First-principles data

r²SCAN run on Ba3Ag4Al2 (space group No. 12) finished: real part of the relative permittivity at 633 nm = -5.0, Im(ε) at 633 nm = 11
r²SCAN run on Sc8As3PS3 (space group No. 166) finished: real part of the relative permittivity at 633 nm = 4.6, Im(ε) at 633 nm = 6.1
r²SCAN run on Ca4AgIn12 (space group No. 229) finished: real part of the relative permittivity at 633 nm = -23, Im(ε) at 633 nm = 18
r²SCAN run on Sc4ZnC2Sb (space group No. 187) finished: real part of the relative permittivity at 633 nm = 1.7, Im(ε) at 633 nm = 12
r2SCAN+rVV10 run on Ag2HgSnTe4 (space group I-42m) finished: real part of the relative permittivity at 633 nm = 7.3, Im(ε) at 633 nm = 6.3
r²SCAN run on Ti3Mn2Ga (space group No. 123) finished: real part of the relative permittivity at 633 nm = 23, Im(ε) at 633 nm = 32
r²SCAN run on Ta3PdCu (space group No. 107) finished: real part of the relative permittivity at 633 nm = 5.6, Im(ε) at 633 nm = 24
r²SCAN run on Sr2MgSbO6 (space group R-3) finished: real part of the relative permittivity at 633 nm = 1.4, Im(ε) at 633 nm = 0.25
r²SCAN run on Ba3Pd2Au2Ge4 (space group Immm) finished: real part of the relative permittivity at 633 nm = -4.6, Im(ε) at 633 nm = 9.9
r²SCAN run on Ti6In2H (space group No. 225) finished: real part of the relative permittivity at 633 nm = -1.8, Im(ε) at 633 nm = 20
r²SCAN run on ScPd2Ga2Sn (space group No. 164) finished: real part of the relative permittivity at 633 nm = -8.4, Im(ε) at 633 nm = 18
r²SCAN run on SrCuZn2Ga (space group No. 44) finished: real part of the relative permittivity at 633 nm = -15, Im(ε) at 633 nm = 20
r²SCAN run on VFeRuSi (space group F-43m) finished: real part of the relative permittivity at 633 nm = 12, Im(ε) at 633 nm = 28
r²SCAN run on Nb5GaSb2 (space group No. 140) finished: real part of the relative permittivity at 633 nm = -0.02, Im(ε) at 633 nm = 24
r²SCAN run on BaPt2Sb2 (space group No. 11) finished: real part of the relative permittivity at 633 nm = -2.7, Im(ε) at 633 nm = 11
r²SCAN run on Ba2CuZn6Al (space group No. 166) finished: real part of the relative permittivity at 633 nm = -6.6, Im(ε) at 633 nm = 21